Calculated properties

| Compound | Symmetry | System | Functional | Remark | Result |
|---|---|---|---|---|---|
| gas-phase dissociative electron attachment e⁻ + LaCl2(SMe) → LaCl(SMe)⁻ + Cl | - | - | B2GP-PLYP-D3(BJ)//ωB97X-D3(BJ) | not checked against measurements | thermochemical onset at 0 K 4.19 eV |
| gas-phase dissociation C2F5CN⁻ (much stretched) → CF2CN + CF3⁻ | - | parent molecule: pentafluoropropionitrile | ωB97M-V//ωB97X-D3(BJ) | not checked against measurements | 0 K dissociation energy 2.33 eV |
| MgO | - | hydrogen at an interstitial site complexed with boron at the magnesium position, charge 0, C3v symmetry, local vibrational mode: the 3rd highest of 4 | r2SCAN | its lab check passed, but had no case like this | harmonic frequency 874 cm⁻¹; harmonic wavenumber with deuterium substituted for the hydrogen atom of the defect 851 cm⁻¹; harmonic wavenumber ν̃ after ¹¹B → ¹⁰B isotope substitution of the defect boron atom 902 cm⁻¹ |
| Nb | Im-3m | free-standing 0.67 nm thick (111) film, 7 atomic layers | RPBE on rescaled r2SCAN geometries | not checked against measurements | energy ΔE above the bulk crystalline phase (T = 0 K) 0.764 eV atom⁻¹; excess energy per unit nominal surface area at 0 K 2.22 J m-2 |
| fluorinated monoclinic HfO2(001), with 7.6 bridging F per nm² | - | recoil ejection of O from the surface, single trajectory, O bonded to 2 Hf atoms of the slab and 0.21 Å lower than the highest atom, given 10.74 eV of kinetic energy along the outward normal, 1.06 nm² supercell, T = 0 K | r2SCAN molecular dynamics | - | net potential-energy increase ΔE_p after 4.87 fs 1.95 eV; net potential-energy increase ΔE_p after 10.62 fs 5.27 eV; net potential-energy increase ΔE_p after 16.82 fs 7.35 eV; net potential-energy increase ΔE_p after 26.09 fs 8.35 eV; net potential-energy increase ΔE_p after 37.24 fs 9.03 eV; net potential-energy increase ΔE_p after 50.46 fs 9.42 eV |
| gaseous AsH(OMe) | - | name: hydrido(methoxo)arsenic | CCSD(T)//ωB97X-D3(BJ) | not checked against measurements | VIE 8.07 eV; AIE 7.89 eV; vertical electron affinity 0.77 eV; EA (adiabatic) 1.04 eV; negative-ion vertical detachment energy 1.22 eV |
| OH-terminated amorphous TiO2 (4.1 OH nm⁻²) | - | reaction Ru(dmbd)(CO)3 → Ru(dmbd)(CO)2* + CO (Ru(dmbd)(CO)3 = tricarbonyl(2,3-dimethylbutadiene)ruthenium), 1.46 nm² of surface per supercell | rev-vdW-DF2//r2SCAN+rVV10 | not checked against measurements; one patch of a glass that a learned potential made | ΔE_r for forming the adsorbed products from the non-interacting reactants 0.53 eV; ΔE_rxn (separated reactants → separated products) 0.76 eV; product desorption energy 0.23 eV |
| H-covered Si(111) | - | reaction SiH2(g) + H* → SiH3* (insertion in a surface bond) at a surface Si atom, 1.15 nm² cell | r2SCAN+rVV10 | not checked against measurements; a structure isn't fully relaxed | reaction energy from separated reactants to product -2.99 eV |
| aqueous cleavage of the Si-O bond of Si(OH)3-OPO(OH)2 (a cluster model of phosphosilicate glass) by F⁻ | - | 3 additional explicit water molecules, 1 M etchant, associative mechanism | ωB97M-V/SMD//B3LYP-D4 | this method missed its lab check | Δ‡G at 25 °C (greatest increase from the reactants or any preceding local minimum) 28.4 kJ mol⁻¹; log10(k_Eyring/s⁻¹) per bond at 25 °C with 1 mol/L etchant 7.8 |
| m-ZrO2 | - | barium at the zirconium position | DD-RSH-CAM | - | spectral width of the emission at room temperature (e⁻ capture, initial q = -1) 0.82 eV |
| reaction CN* → C* + N* on Mo/Si-terminated tetragonal MoSi2(110) | - | - | r2SCAN+rVV10//rev-vdW-DF2 | not checked against measurements | energy of reaction with all species adsorbed separately -1.59 eV |
| TaN | P-6m2 | cobalt at the nitrogen position, element-rich limits at μ_i = μ_i(pure element) or where a vacancy formation energy reaches zero, other compounds neglected | RPBE on r2SCAN geometries | not checked against measurements | solution energy of Co under Ta-rich conditions, relative to bulk Co 5.32 eV; solution energy of Co under N-rich conditions, relative to bulk Co 7.21 eV |